Task: estimate the ωB97M-V//ωB97X-D3(BJ) result for the gas-phase dissociative electron attachment e⁻ + HfCl4(NCMe) → HfCl3(NCMe) + Cl⁻ (NCMe: acetonitrile) (remark: not checked against measurements).
Answer: reaction threshold energy from thermochemistry at 0 K 1.01 eV

Task: estimate the r²SCAN result for a Zn atom (bonded to 4 O; 3.90 Å from the defect) at interstitial H (charge +1; as a hydroxyl; nearest metals In at 2.4 Å, In at 2.4 Å, Ga at 2.4 Å, Zn at 2.6 Å and Zn at 3.2 Å) in amorphous mixed oxide of indium, gallium and zinc in the atomic proportions 3:1:2 (remark: such values missed their lab check; a learned potential made the glass).
Answer: ⁶⁷Zn NQCC (C_Q) 19.0 MHz and quadrupole asymmetry parameter η 0.63

Task: estimate the r2SCAN on HSE06 geometries result for a defect pair of nitrogen incorporated on the oxygen sublattice and silicon incorporated on the aluminum sublattice in alpha-Al2O3 (space group #167) (charge +1, spin 1/2, about C1 symmetry, nucleus: Al with 5 O at 1.82 to 1.99 Å and 1 N at 2.16 Å, 2.16 Å from the atom with the most spin) (remark: the isotropic part lacks core polarization).
Answer: ²⁷Al isotropic hyperfine coupling constant 0.70 MHz and axial part b of the aluminum-27 hyperfine interaction (A∥ = A_iso + 2b) 3.33 MHz

Q: What does optB88-vdW//rev-vdW-DF2 give for the decomposition of Al(CH3CH(CH2)CH3)2* to Al(CH3CH(CH2)CH3)* and CH3CH(CH2)CH3* on the Al/Ru-terminated (110) surface of RuAl (remark: this method puts whole depositions too far uphill)?
A: The reaction energy with each species adsorbed separately is -0.20 eV.

Task: estimate the PBEsol ΔSCF on r2SCAN+rVV10 geometries result for an F atom (bonded to 2 Hf of the surface) of reacted XeF2 (split into Xe (with no bond to the surface) and 2 × F (on Hf)) on hydroxylated monoclinic HfO2(001), with 7.6 bridging OH per nm² (coverage 0.95 per nm²) (remark: not checked against measurements; other products may be lower).
Answer: F 1s core-level shift (CLS) from the line of F bound to Xe in gas-phase XeF2 -1.04 eV

Q: What does HSE06//r2SCAN+rVV10 give for β-Si3N4(10-10) with surface densities of 4.5 nm⁻² NH2 and 4.5 nm⁻² NH, following replacement of 3.0 nm⁻² NH2 with Br (1.32 nm^2 surface supercell)?
A: The energy of the highest occupied electronic state in the slab's upper half, with the vacuum level at zero is -6.38 eV and the lowest unoccupied eigenvalue of the upper half of the slab, aligned to the vacuum level is -1.32 eV.

Task: estimate the r2SCAN with HSE06 band edges result for vanadium incorporated on the cadmium sublattice in cubic CdS (space group #216) (best-case growth conditions for incorporation, μ_V = -1.59 eV and μ_Cd = -0.55 eV with the elemental standard states as zero) (remark: the defect may not keep this charge in a larger cell; not checked against measurements).
Answer: defect formation energy of the +3 charge state for EF at the valence band edge -0.86 eV

Task: estimate the harmonic transition-state theory on RPBE//rev-vdW-DF2 result for the reaction SiH3Cl* → SiH2Cl* + H* on Si-terminated tetragonal WSi2(112) precovered with 6.4 Br per nm² (1.24 nm² cell) (remark: the layer has a lower arrangement that the search missed; the surface itself rearranges; the layer rearranges into a higher form than its reference, and a lower one may exist).
Answer: log10 of the reactive sticking coefficient at 300 °C, neglecting site blocking by the layer -22.5

Q: What does LAK on r2SCAN geometries give for a Zn atom (bonded to 4 O; 3.07 Å from the defect) at an O vacancy holding two H (charge 0; as two H on metals; the missing O was bonded to 1 Ga and 3 Zn; nearest metals Ga at 1.8 Å, Zn at 2.1 Å, Zn at 2.2 Å, Zn at 3.1 Å and Zn at 3.2 Å) in a-GaZnO (Ga:Zn = 1:2) (remark: such values missed their lab check; a learned potential made the glass; includes a lasting rearrangement of the glass)?
A: The ⁶⁷Zn NQCC (C_Q) is 12.9 MHz.

Task: estimate the HSE06//r2SCAN+rVV10 result for the reaction OH(surface) + 1/2 F2(g) → F(surface) + 1/2 O2(g) + 1/2 H2(g) on hydroxylated monoclinic ZrO2(001), with 7.5 bridging OH per nm², after replacing 1.9 OH per nm² by F (1.07 nm² cell) (remark: not checked against measurements).
Answer: ΔEr averaged over coverage from 0 to this value -0.80 eV

Q: What does BEEF-vdW on rescaled rev-vdW-DF2 geometries give for diffusion of subsurface F toward the Al-terminated NiAl(100) surface (least strongly bound atom of the F adlayer (4.5 nm⁻², 3 per cell), from its lowest-energy site within 2.15 Å below the surface to its lowest-energy adsorption site, other adatoms remaining on the surface) (remark: not checked against measurements; metastable, as a structure with another adatom moved lies lower; a lower minimum on the inner side makes the barrier from there higher; the saddle leads to a state with another adatom moved)?
A: The overall activation energy (no ZPE) is 0.72 eV.

Task: estimate the r²SCAN result for heavily doped InSb (F-43m) with 6.25% substitution of Sb by Ge ([Ge] = 9.0×10²⁰ cm⁻³) (periodic doping, neutral charge state, lattice vectors held at pristine r2SCAN+rVV10 values, SOC off) (remark: not checked against measurements).
Answer: rigid-band Fermi energy measured downward from the valence band edge of the dopant-free host at matched hole density 0.307 eV and DOS at the Fermi level in the rigid-band approximation (undoped host, same hole density) 4.8e+21 per eV per cm³

Task: estimate the r²SCAN result for a Ga atom (bonded to 4 O; 2.72 Å from the defect) at interstitial H (charge -1; as H on metal; nearest metals Ga at 1.5 Å, Ga at 2.7 Å, Ga at 2.8 Å, Ga at 2.9 Å and Ga at 3.1 Å) in a-InGaO (In:Ga = 1:5) (remark: not checked against measurements; a learned potential made the glass; usually not the lowest form at this charge; without the cell's charged background, about 0.2 eV higher per unit of positive charge; with the core hole its sign may differ).
Answer: ΔEB(Ga 1s, initial state) with respect to the pristine-film Ga average -0.01 eV and initial-state ΔBE(Ga 1s) vs. the same atom without the defect -0.01 eV

Task: estimate the PBEsol + non-self-consistent spin-orbit coupling on rescaled r2SCAN geometries result for a substrate-free layer, 2.27 nm thick, parallel to the (110) plane of RuSi (space group #221) (11 atomic layers thick, [001] transport direction, T = 300 K) (remark: not checked against measurements).
Answer: ballistic conductance per unit width for a Fermi level shift of -0.2 eV 17.2 G₀/nm, ballistic conductance per unit width for a Fermi level shift of -0.1 eV 17.3 G₀/nm, ballistic conductance per unit width for a Fermi level shift of +0.1 eV 17.3 G₀/nm and ballistic conductance per unit width for a Fermi level shift of +0.2 eV 16.4 G₀/nm

Task: estimate the rev-vdW-DF2 result for Al(CH3)2Cl(a) → Al(CH3)Cl(a) + CH3(a) on Al-terminated Al3Ti(110) with 3.6 adsorbed CH3CH(CH3)O per nm² (cell cross-section 1.4 nm^2) (remark: this method missed its lab check on clean surfaces' barriers; the layer rearranges into a higher form than its reference, and a lower one may exist; no saddle, and the path may rise further).
Answer: energy of the highest point on the proposed path relative to the gas-phase reactant -0.55 eV

Task: estimate the r2SCAN+rVV10 result for a freestanding TiO2 thin film with (100) surfaces and 6 cation layers derived from the orthorhombic α-PbO2-type structure (Pbcn) (Miller indices referred to a 4.5 × 5.5 × 4.9 Å cell, 1 H2O adsorbed per 27 Å² surface cell on each side) (remark: not checked against measurements).
Answer: mean metal–ligand bond length of surface OH species attached to 2 metal centres 2.01 angstrom and average Bader charge of surface OH bonded to 2 cations -0.59 e